Simulation summary

At the DFT (r2SCAN) level, an In atom (bonded to 6 O; 3.40 Å from the defect) at an O vacancy holding two H (charge +2; as one H on metal and a hydroxyl; the missing O was bonded to 2 In and 1 Ga; nearest metals Ga at 1.9 Å, In at 2.2 Å, In at 2.2 Å, In at 3.4 Å and In at 3.7 Å) in a-In-Ga-O (cation ratio In:Ga = 2:1) (remark: such values missed their lab check, which had only other elements; a learned potential made the glass; the sign means little, as η is near 1) shows a quadrupole coupling C_Q of ¹¹⁵In of 310 MHz and a field-gradient asymmetry η of 0.94.

At the DFT (r2SCAN) level, an In atom (bonded to 6 O; 3.85 Å from the defect) at interstitial H (charge -1; as H on metal; nearest metals In at 1.8 Å, In at 2.0 Å, Ga at 3.2 Å, Zn at 3.3 Å and Ga at 3.5 Å) in amorphous indium gallium zinc oxide with an atomic ratio of In:Ga:Zn = 3:1:1 (remark: such values missed their lab check, which had only other elements; a learned potential made the glass; usually not the lowest form at this charge; the sign means little, as η is near 1) shows a quadrupole coupling C_Q of ¹¹⁵In of -153 MHz and a field-gradient asymmetry η of 0.96.

According to HSE06 on r2SCAN geometries, an In atom (bonded to 6 O; 3.95 Å from the defect) at an O vacancy with one H 2.6 Å away (charge -1; as H on metal; the missing O was bonded to 4 In; the metals nearest to the vacant site are In at 1.8 Å, In at 2.1 Å, In at 2.3 Å, In at 3.0 Å and In at 3.9 Å) in amorphous In2O3 (remark: such values missed their lab check, which had only other elements; a learned potential made the glass; it may ionize in a larger cell; metals trap two of the electrons, and in HSE06 such forms are almost never as stable as charge +1) has a quadrupole coupling C_Q of ¹¹⁵In of -146 MHz.

At the LAK on r2SCAN geometries level, an In atom (bonded to 5 O; to 6 O without the defect; 2.41 Å from the defect) at an O vacancy holding one H (charge -1; as H on metal; the missing O was bonded to 3 In and 1 Ga; nearest metals Ga at 1.5 Å, In at 2.4 Å, In at 2.4 Å, In at 2.5 Å and Ga at 3.6 Å) in amorphous In-Ga oxide (In:Ga = 1:1) (remark: such values missed their lab check, which had only other elements; a learned potential made the glass; it may ionize in a larger cell; metals trap two of the electrons, and in HSE06 such forms are almost never as stable as charge +1) shows a quadrupole coupling C_Q of ¹¹⁵In of 214 MHz.

At the DFT (r2SCAN) level, an In atom (bonded to 5 O; 3.98 Å from the defect) at interstitial H (charge -1; as H on metal; nearest metals In at 1.8 Å, In at 2.2 Å, Ga at 3.0 Å, Zn at 3.6 Å and In at 3.7 Å) in amorphous In-Ga-Zn oxide (In:Ga:Zn = 3:2:1) (remark: such values missed their lab check, which had only other elements; a learned potential made the glass; usually not the lowest form at this charge; includes a lasting rearrangement of the glass) shows a quadrupole coupling C_Q of ¹¹⁵In of 162 MHz and a field-gradient asymmetry η of 0.55.

According to LAK on r2SCAN geometries, an In atom (bonded to 6 O; 3.47 Å from the defect) at an O vacancy (charge +2; the missing O was bonded to 3 In and 1 Zn; nearest metals In at 2.2 Å, Zn at 2.2 Å, In at 2.5 Å, In at 2.5 Å and Zn at 3.2 Å) in a-In-Zn-O (cation ratio In:Zn = 1:2) (remark: such values missed their lab check, which had only other elements; a learned potential made the glass; includes a lasting rearrangement of the glass) has a quadrupole coupling C_Q of ¹¹⁵In of -145 MHz.

At the HSE06 on r2SCAN geometries level, an In atom (bonded to 6 O; 3.71 Å from the defect) at interstitial H (charge +1; as a hydroxyl; nearest metals Ga at 2.3 Å, In at 2.4 Å, In at 2.6 Å, Ga at 2.7 Å and In at 2.9 Å) in amorphous In-Ga oxide (In:Ga = 1:2) (remark: such values missed their lab check, which had only other elements; a learned potential made the glass) shows a quadrupole coupling C_Q of ¹¹⁵In of 200 MHz.

At the DFT (r2SCAN) level, an In atom (bonded to 6 O; 3.68 Å from the defect) at an O vacancy (charge +2; the missing O was bonded to 4 In; nearest metals In at 2.2 Å, In at 2.4 Å, In at 2.5 Å, In at 2.7 Å and In at 3.6 Å) in amorphous In-Ga-Zn oxide (In:Ga:Zn = 4:1:1) (remark: such values missed their lab check, which had only other elements; a learned potential made the glass) shows a quadrupole coupling C_Q of ¹¹⁵In of -87 MHz and a field-gradient asymmetry η of 0.70.

At the DFT (r2SCAN) level, an In atom (bonded to 5 O; 3.14 Å from the defect) at interstitial H (charge -1; as a hydroxyl; nearest metals Zn at 2.4 Å, In at 2.8 Å, In at 2.9 Å, In at 3.0 Å and In at 3.1 Å) in a-In-Zn-O (cation ratio In:Zn = 2:1) (remark: such values missed their lab check, which had only other elements; a learned potential made the glass; metals trap two of the electrons, and in HSE06 such forms are almost never as stable as charge +1) shows a quadrupole coupling C_Q of ¹¹⁵In of -255 MHz and a field-gradient asymmetry η of 0.80.

According to DFT (r2SCAN), an In atom (bonded to 6 O; 3.71 Å from the defect) at an O vacancy holding one H (charge -1; as H on metal; the missing O was bonded to 2 In and 1 Ga; nearest metals In at 1.6 Å, In at 2.1 Å, Ga at 2.4 Å, Zn at 3.6 Å and In at 3.9 Å) in amorphous indium gallium zinc oxide with an atomic ratio of In:Ga:Zn = 10:1:1 (remark: such values missed their lab check, which had only other elements; a learned potential made the glass; it may ionize in a larger cell; metals trap two of the electrons, and in HSE06 such forms are almost never as stable as charge +1) has a quadrupole coupling C_Q of ¹¹⁵In of -148 MHz and a field-gradient asymmetry η of 0.56.

At the HSE06 on r2SCAN geometries level, an In atom (bonded to 6 O at 2.08 to 2.65 Å) in a-In-Ga-O (cation ratio In:Ga = 1:5) (defect-free, melt-quenched sample 3) (remark: such values missed their lab check, which had only other elements; a learned potential made the glass) shows a quadrupole coupling C_Q of ¹¹⁵In of -259 MHz.

At the HSE06 on r2SCAN geometries level, an In atom (bonded to 6 O; 3.86 Å from the defect) at an O vacancy holding one H (charge -1; as H on metal; the missing O was bonded to 3 In; nearest metals In at 1.8 Å, In at 2.1 Å, In at 2.4 Å, In at 3.4 Å and In at 3.6 Å) in amorphous In-Zn oxide (In:Zn = 5:1) (remark: such values missed their lab check, which had only other elements; a learned potential made the glass; it may ionize in a larger cell; metals trap two of the electrons, and in HSE06 such forms are almost never as stable as charge +1) shows a quadrupole coupling C_Q of ¹¹⁵In of 251 MHz.